First-principles data

amorphous In-Ga-Zn-O (In:Ga:Zn = 1:4:1), O atom (bonded to 1 In and 2 Ga at 1.82 to 2.03 Å), undefected host, quenched structure no. 3 by HSE06 on r²SCAN geometries (remark: such values missed their lab check; a learned potential made the glass) → quadrupole coupling C_Q of ¹⁷O 5.53 MHz
aqueous ligand exchange [Pt(H2O)4]²⁺ + Br⁻ → [PtBr(H2O)3]⁺ + H2O by ωB97M-V/C-PCM//B3LYP-D4 with no outer waters (remark: the same calculation in ωB97M-V/SMD missed its lab check) → log10 of the binding constant at 25 °C 17.2
GaN, B-vacancy pair (B_Ga–V_Ga), charge 0, C1 symmetry, local vibrational mode: the 3rd highest of 6, in a phonon gap by r2SCAN (remark: its lab check passed, but had no case like this; the ground state's spin is unsure) → harmonic wavenumber 490 cm-1, harmonic wavenumber (¹⁰B in place of ¹¹B at the defect's B) 493 cm-1
hexagonal La2O3, Ti-on-La substitution, net spin moment: 0 μB for charge -1, 1 μB for charge -2 by DD-r²SCAN (remark: the spin is unsure; a lower electronic state was found; such values missed their lab check) → vertical photoionization energy (electron release from charge -2) 1.80 eV
dissociation of SiH3N(C(CH3)(NCH(CH3)2))(CH(CH3)2)* into SiH2N(C(CH3)(NCH(CH3)2))(CH(CH3)2)* and H* on Co/Si-terminated CoSi(100) by harmonic transition-state theory on r²SCAN+rVV10//rev-vdW-DF2 (remark: the same calculation in rev-vdW-DF2 missed its lab check on barriers; a lower, chelated state may have been missed; it probably has a faster way to split; the slab's lower magnetic state isn't used) → log10 of the forward rate constant in s⁻¹ (200 °C) 7.7, log10 of the forward rate constant in s⁻¹ (300 °C) 8.7, log10 of the forward rate constant in s⁻¹ (400 °C) 9.4
a-In-Ga-O (cation ratio In:Ga = 1:5), O atom (bonded to 1 In and 2 Ga at 1.88 to 2.16 Å), undefected host, quenched structure no. 3 by HSE06 on r²SCAN geometries (remark: such values missed their lab check; a learned potential made the glass) → quadrupole coupling C_Q of ¹⁷O 6.80 MHz
polar Pca2_1 ZrO2(001) slab between the (110) faces of two tungsten electrodes shorted together, 8 cation planes thick, bcc W strained to fit the film, abrupt single-domain model, polarization counted from cubic fluorite, with 1/2 O added for each outermost cation at its top interface, polarized toward the top interface by r²SCAN+rVV10 (remark: not checked against measurements; includes any change in the interface's reconstruction) → energy change from the stoichiometric interface (relative to O2 at 0 K, uncorrected) -4.32 eV per O added
hexagonal ZrB2 (P6/mmm), vacancy-mediated Rh diffusion, substitutional on the Zr site, paired with V_Zr by optB86b-vdW on r²SCAN geometries (remark: not checked against measurements; may not be converged with the cell's size) → solute-vacancy binding energy (positive if they attract) 0.49 eV